[r²SCAN+D3(BJ)] PtSn2TaSe8 [Pm], 2D sheet, 2 layers: average nearest-neighbor distance = 2.585 angstrom, thickness between the outermost atoms = 9.463 angstrom, mean interlayer spacing ⟨d⟩ = 6.107 angstrom
[DFT (PBEsol)] Pt2ZnGa2, (100) film, about 14 Å thick (on the ordered crystal's own axes), with Al for the outermost Ga: average nearest-neighbor distance = 2.530 angstrom, thickness between the outermost atoms = 12.44 angstrom, first-neighbor distance from a substitutional site to the film's host atoms = 2.513 angstrom
[HSE06+D3] Bi2Sb2S3Te3 [P2/m], 2D sheet, 1 layer: average nearest-neighbor distance = 2.760 angstrom, thickness between the outermost atoms = 7.704 angstrom, lattice parameter a = 4.118 angstrom, unit-cell edge length b = 7.047 angstrom
[DFT (r2SCAN)] InZnZr4 (110) [C2/m], 10.9 Å film: average nearest-neighbor distance = 2.890 angstrom, geometric slab thickness excluding atomic radii = 8.943 angstrom, shortest interatomic distance = 2.784 angstrom
[DFT (r2SCAN)] RuAsTe (001) [P21/c], 11.7 Å film: average nearest-neighbor distance = 2.465 angstrom, geometric slab thickness excluding atomic radii = 10.26 angstrom, shortest interatomic distance = 2.332 angstrom
[DFT (r2SCAN)] PtCoW2 (100) [I4/mmm], 3.8 Å film: average nearest-neighbor distance = 2.500 angstrom, geometric slab thickness excluding atomic radii = 2.222 angstrom, shortest interatomic distance = 2.493 angstrom
[DFT (r2SCAN)] Hf4NiSn [P4/mcc], (101) surface, 8.4 Å film: average nearest-neighbor distance = 2.660 angstrom, geometric slab thickness excluding atomic radii = 7.233 angstrom, shortest interatomic distance = 2.503 angstrom
[DFT (r2SCAN)] W2Ti (001) [I4/mmm], 4.7 Å film: average nearest-neighbor distance = 2.568 angstrom, geometric slab thickness excluding atomic radii = 2.563 angstrom, shortest interatomic distance = 2.563 angstrom
[hybrid DFT (HSE06)] Cd3Mg2STe4 (100) [Imm2], 4.5 Å film: average nearest-neighbor distance = 2.611 angstrom, geometric slab thickness excluding atomic radii = 3.348 angstrom, shortest interatomic distance = 2.382 angstrom
[DFT (r2SCAN)] Ru2Si (001) [C2/m], 16.2 Å film: average nearest-neighbor distance = 2.385 angstrom, geometric slab thickness excluding atomic radii = 14.42 angstrom, shortest interatomic distance = 2.293 angstrom
[hybrid DFT (HSE06)] BaAs2P (001) [C2/m], 13.5 Å film: average nearest-neighbor distance = 2.510 angstrom, geometric slab thickness excluding atomic radii = 11.87 angstrom, shortest interatomic distance = 2.159 angstrom
[DFT (r2SCAN)] RhBaB (100) [P4/nmm], 9.7 Å film: average nearest-neighbor distance = 2.381 angstrom, geometric slab thickness excluding atomic radii = 8.716 angstrom, shortest interatomic distance = 2.027 angstrom
[DFT (PBEsol)] FeRh2Al3 [P4/mmm], (110) surface, 6.2 Å film: average nearest-neighbor distance = 2.479 angstrom, geometric slab thickness excluding atomic radii = 4.430 angstrom, shortest interatomic distance = 2.381 angstrom
[hybrid DFT (HSE06)] Ca4N2BrI (11-20) [R-3m], 7.4 Å film: average nearest-neighbor distance = 2.489 angstrom, geometric slab thickness excluding atomic radii = 7.049 angstrom, shortest interatomic distance = 2.224 angstrom
[DFT (r2SCAN)] TaMgGe (100) [P4/nmm], 11.9 Å film: average nearest-neighbor distance = 2.695 angstrom, geometric slab thickness excluding atomic radii = 10.13 angstrom, shortest interatomic distance = 2.596 angstrom
[DFT (r2SCAN)] Mn6Ge2P (10-10) [P-62m], 10.9 Å film: average nearest-neighbor distance = 2.410 angstrom, geometric slab thickness excluding atomic radii = 9.597 angstrom, shortest interatomic distance = 2.293 angstrom
[DFT (r2SCAN)] AlAuNiZr (10-10) [P-3m1], 7.4 Å film: average nearest-neighbor distance = 2.538 angstrom, geometric slab thickness excluding atomic radii = 6.212 angstrom, shortest interatomic distance = 2.422 angstrom
[hybrid DFT (HSE06)] KCuS [Pnma], (001) surface, 15.5 Å film: average nearest-neighbor distance = 2.466 angstrom, geometric slab thickness excluding atomic radii = 14.55 angstrom, shortest interatomic distance = 2.126 angstrom
[DFT (r2SCAN)] Ni2TiHfSi2 (11-20) [R3m], 6.0 Å film: average nearest-neighbor distance = 2.348 angstrom, geometric slab thickness excluding atomic radii = 4.175 angstrom, shortest interatomic distance = 2.299 angstrom
[DFT (r2SCAN)] InSnRbCl6 (11-20) [P312], 10.6 Å film: average nearest-neighbor distance = 2.580 angstrom, geometric slab thickness excluding atomic radii = 10.44 angstrom, shortest interatomic distance = 2.357 angstrom
[r²SCAN+rVV10] PtSn2Se6 [R-3], 2D sheet, 2 layers: average nearest-neighbor distance = 2.558 angstrom, thickness between the outermost atoms = 9.055 angstrom
[DFT (r2SCAN)] Ir5Ru (110) [P4/mmm], 5.7 Å film: average nearest-neighbor distance = 2.634 angstrom, geometric slab thickness excluding atomic radii = 3.671 angstrom, shortest interatomic distance = 2.595 angstrom
[rVV10] Sn2W2Te3S5 [P1]: average nearest-neighbor distance = 2.537 angstrom, lattice parameter a = 6.576 angstrom, unit-cell edge length b = 7.028 angstrom, c lattice constant = 7.798 angstrom, mean nearest-neighbor distance dNN(Te) = 2.842 angstrom, mean nearest-neighbor distance dNN(S) = 2.378 angstrom
[DFT (PBEsol)] Sc3Y2 (110) [I4/mmm], 7.1 Å film: average nearest-neighbor distance = 3.128 angstrom, geometric slab thickness excluding atomic radii = 4.814 angstrom, shortest interatomic distance = 2.995 angstrom
[DFT (r2SCAN)] CuY2As2 (11-20) [P63/mmc], 4.1 Å film: average nearest-neighbor distance = 2.652 angstrom, geometric slab thickness excluding atomic radii = 2.415 angstrom, shortest interatomic distance = 2.465 angstrom
[DFT (PBEsol)] Pt2Ti, (010)-cut slab, about 8 Å thick, with Pd for the outermost Pt: average nearest-neighbor distance = 2.631 angstrom, thickness between the outermost atoms = 5.609 angstrom, first-neighbor distance from a substitutional site to the film's host atoms = 2.681 angstrom
[DFT (r2SCAN)] YCaS2 (11-20) [P63/mmc], 3.9 Å film: average nearest-neighbor distance = 2.639 angstrom, geometric slab thickness excluding atomic radii = 1.981 angstrom, shortest interatomic distance = 2.609 angstrom
[DFT (r2SCAN)] WYC2 (110) [Pnma], 4.3 Å film: average nearest-neighbor distance = 2.046 angstrom, geometric slab thickness excluding atomic radii = 4.177 angstrom, shortest interatomic distance = 1.856 angstrom
[DFT (r2SCAN)] SnNbTa (100) [I4mm], 5.3 Å film: average nearest-neighbor distance = 2.789 angstrom, geometric slab thickness excluding atomic radii = 3.904 angstrom, shortest interatomic distance = 2.712 angstrom
[DFT (r2SCAN)] Ti2IrRh [Cmcm], (001) surface, 6.4 Å film: average nearest-neighbor distance = 2.563 angstrom, geometric slab thickness excluding atomic radii = 4.318 angstrom, shortest interatomic distance = 2.512 angstrom
[DFT (r2SCAN)] FeInCu2Se4 (100) [I-42m], 8.5 Å film: average nearest-neighbor distance = 2.388 angstrom, geometric slab thickness excluding atomic radii = 8.134 angstrom, shortest interatomic distance = 2.288 angstrom
[r²SCAN+D3(BJ)] Sn2TaSe6 [C2/m], 2D sheet, 2 layers: average nearest-neighbor distance = 2.629 angstrom, thickness between the outermost atoms = 9.575 angstrom, mean interlayer spacing ⟨d⟩ = 6.263 angstrom